First-principles data

With r2SCAN, we obtain for CaIn$_{3}$P$_{3}$ (P3m1, No. 156) a net magnetization of 0.0 μB per atom.

With r²SCAN+rVV10, we obtain for TiPtGa (P6$_{3}$/mmc, No. 194) an E$_{f}$ of -0.9 eV atom⁻¹.